At the r2SCAN meta-GGA level, Y2MnCo2 [Immm] (remark: metallic, and in good metals electrons carry most of the heat) shows a K/μ of 2.47, a longitudinal speed of sound of 4.51 km s⁻¹, a shear-wave speed c$_s$ of 2.31 km s⁻¹, a Debye velocity of 2.59 km s⁻¹, a Debye temperature (Θ$_D$) of 290 K and a minimal lattice thermal conductivity (k$_{min}$) of 0.72 W m⁻¹ K⁻¹.